Calculated properties

[SOGGA11-X] CdHg2ZnTe3S (space group Cm) (remark: doubtful: it includes the strain energy of another functional's geometry): mixing enthalpy with respect to Cm CdHg2ZnTe4 and Cm CdHg2ZnS4 = 29.19 meV atom⁻¹